Computed values

1. BeGeAs2 in I-42d: r²SCAN+rVV10 enthalpy of formation -0.24 eV per atom
2. C15b Laves phase CaMgNi₄: DFT-r2SCAN G-modulus 56 GPa, modulus of elasticity in tension 144 GPa
3. Sr2Mn(PO4)(P2O7) in P21/c: r²SCAN+U (remark: the magnetic order is undecided) net magnetic moment μ 0.24 Bohr magnetons per atom
4. rhombohedral YPaC₂ in R3̄m: DFT-r2SCAN B_0 158 GPa
5. cubic Co₃CdN in Pm3̄m: DFT-r2SCAN maximum atomic magnetic moment μ_max 1.25 Bohr magnetons, μ_0M_s 0.78 T, absolute DOS spin polarization at E_F 49 %, energy change from FM to the most stable non-FM ordering 46 meV per magnetic atom
6. MnIr5 in C2/m, double counting: fixed, bands: r2scan, kelvin: 600: r²SCAN+DMFT at 600 K with a fixed double counting, paramagnetic DMFT bandgap E_g in the PM phase 0.0 eV, largest long-lived local moment along one axis in paramagnetic DMFT 1.73 Bohr magnetons, largest single-axis instantaneous local moment from dynamical mean-field theory 2.61 Bohr magnetons
7. monoclinic Rb₂W₂O₇ in P2₁/c: DFT-r2SCAN enthalpy of formation -2.39 eV per atom
8. hexagonal GdZnGe in P6₃/mmc: DFT-r2SCAN calculated density 7.93 g/cm³, energy above the lowest-energy combination of other phases -69 meV atom⁻¹, cohesive energy per atom 3.86 eV per atom, total DOS at the Fermi energy 0.16 per eV per atom